| Crystal | Space group | Functional | Result |
|---|---|---|---|
| Co4Pt5Cu | P4/mmm | DFT (PBEsol) | computed E_gap 0.00 eV |
| MgSb2O6 | C2/m | DFT (PBEsol) | imaginary refractive index (193 nm) 0.516 |